compound	space group	functional	remark	energy of mixing from ZrSnPtS6 and ZrSnPtSe6 in the Cm structure [meV/atom]
ZrSnPtSe5S	Cm	HSE06 hybrid DFT	doubtful: it includes the strain energy of another functional's geometry	5.545